Computed values

Q: What does r2SCAN meta-GGA give for the (001) facet of wolframite-type MgMoO4 (outermost layer O, subsurface O, from the bulk band edges)?
A: The ionization potential is 8.28 eV.

Q: What does r2SCAN+rVV10 give for the (110) facet of CsGaTe2 in C2/c (outermost layer GaTe2, subsurface CsTe, from the bulk band edges)?
A: The ionization potential is 4.71 eV.